Calculations on FeCo5 [Cmmm] with r²SCAN yield a formation energy from the elements of -0.01 eV atom⁻¹. With r²SCAN+rVV10, we obtain for monoclinic RhPt3Sb8 [P2/m, #10] a formation energy from the elements of -0.52 eV atom⁻¹.